Calculated properties

formula & symmetry & functional & energy offset between the first and second valence bands [eV] \\
\hline
NaGe$_2$O$_2$(AsO$_4$) & #15 & r²SCAN & 0.04 \\
wurtzite MgSe & - & r2SCAN+rVV10 & 0.00 \\